Computed values

When VMo5 (#65) is calculated with LDA, the near-Fermi-level density of states (DOS, window half-width ≈ 0.2 eV) is 0.546 states/eV per atom.
We ran PBEsol on a substitutional carbon impurity at the nitrogen site (site 1 of 4) in ScIn7N8 (#12) (1 in 16) and found that its theoretical HOMO-LUMO gap is 0.000 eV.
When MgVO3 (#63) is calculated with PBEsol+DMFT, the highest long-lived on-site d-electron moment in the paramagnetic (PM) phase is 1.017 μB and the largest instantaneous d-shell magnetic moment is 1.587 μB.
We ran PBEsol on a substitutional barium impurity at the rubidium site in RbICl (#2) (1 in 10) and found that its net spin magnetic moment per cell is 1 μB and its max. atomic spin moment m_s is 0.395 μB.
When a neutral native fluorine interstitial in BiSF (#62) (24-atom cell) is calculated with SCAN0, the theoretical HOMO-LUMO gap is 2.347 eV, the net spin magnetic moment per cell is 1 μB and the max. atomic spin moment m_s is 0.463 μB.
We ran PET-OMat-S (machine-learned potential) on Pb4SnSe4Te (#8) and found that its average volume per atom is 31 Å³/atom.
When Ba3Ti2O7 (#139) is calculated with BEEF-vdW, the theoretical energy band gap is 2.0 eV.
We ran SG4 on a (11-20) slab of BaCu (#166) (8.7 Å film) (remark: doubtful: it includes the strain energy of another functional's geometry) and found that its surface energy per unit area is 0.6 J m-2.
When a substitutional titanium impurity at the hafnium site in HfNi2B2 (#139) (1 in 5) is calculated with PBEsol, the near-Fermi-level density of states (DOS, window half-width ≈ 0.4 eV) is 0.548 states/eV per atom.
When CsKZn2As2 (#164) is calculated with HSE06, the theoretical energy band gap is 1.0 eV.
When a neutral gallium antisite on the platinum site (4-fold site) in Ca2Pt3CuGa4 (#115) (30-atom cell) is calculated with r2SCAN-L, the near-Fermi-level density of states (DOS, window half-width ≈ 0.4 eV) is 0.450 states/eV per atom.
When the (100) surface of CaIrCoSi2 (I-4m2) (5.9 Å film) is calculated with HSE06, the WF is 4.2 eV.
We ran r2SCANh+SOC on a substitutional phosphorus impurity at the antimony site (site 3 of 4) in In5GaSb6 (#25) (1 in 12) and found that its theoretical largest eigenvalue gap in the neighborhood of the Fermi level is 0.297 eV and its theoretical HOMO-LUMO gap is 0.297 eV.
We ran HSE12s on a (1 0 1) slab of Fe2PtPdNi2 (#123) (7.7 Å film) (remark: doubtful: the run may have ended in a false, metastable or unconverged electronic or spin state) and found that its near-Fermi-level density of states (DOS, window half-width ≈ 0.2 eV) is 0.324 states/eV per atom, its degree of spin polarisation around E_F is -21.53 % and its max. atomic spin moment m_s is 3.528 μB.
We ran PBEsol on a (0 0 1) slab of thenardite-type Cd2SiO4 (14.8 Å film) and found that its surface energy per unit area is 0.9 J m-2.
We ran r2SCAN+D3(BJ) on a nanosheet of GaSBr (#31) (1 layer) and found that its average nearest-neighbor distance ⟨d_NN⟩ is 2.282 Å, its out-of-plane distance between the outermost atoms is 5.866 Å, its unit cell dimension a is 3.706 Å and its unit-cell edge length b is 5.212 Å.
We ran optB88-vdW on a (1 0 0) slab of CaIrNiP2 (#119) (9.9 Å film) and found that its surface energy per unit area is 1.3 J m-2.
We ran SevenNet-0 (machine-learned potential) on Hf2RuGe2 (#127) and found that its G_Hill is 38.00 GPa, its Young's modulus E in the Hill approximation is 106.2 GPa, its C11 is 219.2 GPa, its C12 is 194.3 GPa, its C13 is 135.3 GPa and its C33 is 205.4 GPa.
We ran HSE06+D3(BJ) on PdF5 (C2/c) and found that its near-Fermi-level density of states (DOS, window half-width ≈ 0.4 eV) is 0.413 states/eV per atom.
We ran PBEsol on a neutral vacant cadmium site in Be2CdZn2Se5 (#160) (40-atom cell, from the pure elements) (remark: doubtful) and found that its E_f is 2.0 eV.
When a (1 1 0) slab of rock-salt PbPo (7.0 Å film) is calculated with r2SCAN, the average nearest-neighbor distance ⟨d_NN⟩ is 3.251 Å, the extent of the slab's atomic coordinates along the surface normal is 4.634 Å and the smallest interatomic separation is 3.197 Å.
When a (1 0 1) slab of MnCo4 (#87) (8.7 Å film) is calculated with optPBE-vdW, the WF is 4.6 eV.
We ran MACE-MPA-0 (machine-learned potential) on a substitutional tungsten impurity at the titanium site in Ti2GaC MAX phase (#194) (1 in 16) and found that its energy of substitution is 1.0 eV.
When the (110) surface of MnFe2Co3 (P4/mmm) (8.0 Å film) is calculated with PBEsol, the net magnetic moment μ is 2.3 μB per atom.